orthorhombic PdS$_{2}$ [Pbca] by rVV10 => DOS within ~0.4 eV of E$_{F}$ 0.172 states/eV per atom
TaW$_{3}$Se$_{8}$ [P-6m2] by GFN1-xTB (tight binding) => DOS within ~0.4 eV of E$_{F}$ 0.280 states/eV per atom
CaAl$_{2}$Si$_{2}$ [P-3m1] by LDA => DOS within ~0.4 eV of E$_{F}$ 0.157 states/eV per atom
Ti$_{2}$WMoSi$_{4}$ [Pmm2], Sb$_{\mathrm{Si}}$ defect (next to 2 Mo, 6 Si, 3 Ti and 1 W), 25% Sb by LAK => DOS within ~0.4 eV of E$_{F}$ 0.517 states/eV per atom
W$_{2}$MoSi$_{6}$ [Fmmm], In$_{\mathrm{Si}}$ defect (next to 3 Mo, 5 Si and 2 W), 1 in 18 by PBEsol => DOS within ~0.4 eV of E$_{F}$ 0.204 states/eV per atom
Ti$_{4}$ZnSiC$_{2}$ [P-6m2] by optB86b-vdW => DOS within ~0.4 eV of E$_{F}$ 0.523 states/eV per atom
ordered PtS$_{0.25}$Se$_{1.75}$ [Pm], Fe$_{\mathrm{Pt}}$ defect (site 3 of 3), 1 in 8 by r2SCAN+rVV10 => DOS within ~0.4 eV of E$_{F}$ 0.315 states/eV per atom
manganosite (MnO), neutral O$_{\mathrm{i}}$ defect, 32-atom cell by PBEsol (remark: not the ground state) => DOS within ~0.4 eV of E$_{F}$ 0.613 states/eV per atom, degree of spin polarisation around E$_{F}$ 22.76 %, cell spin magnetic moment 68.7 Bohr magnetons
HfZr$_{2}$Ti$_{3}$NiAl$_{2}$ [Amm2] by PBEsol => DOS within ~0.4 eV of E$_{F}$ 1.070 states/eV per atom, energy of mixing ΔE$_{mix}$ (reference states: Hf$_{3}$Ti$_{3}$NiAl$_{2}$ and Zr$_{3}$Ti$_{3}$NiAl$_{2}$, both in space group Amm2) 6.454 meV atom⁻¹
PdGa$_{2}$Al$_{2}$Ge [R3m], neutral Ge$_{\mathrm{Pd}}$ defect, 24-atom cell by PBE => DOS within ~0.4 eV of E$_{F}$ 0.318 states/eV per atom
δ-MoN [P6$_{3}$mc], Se$_{\mathrm{N}}$ defect (site 2 of 2), 4.17% Se by PBEsol => DOS within ~0.4 eV of E$_{F}$ 0.421 states/eV per atom
Ni$_{5}$Zn$_{2}$Al$_{3}$ [P4/mmm] by LDA => DOS within ~0.4 eV of E$_{F}$ 0.484 states/eV per atom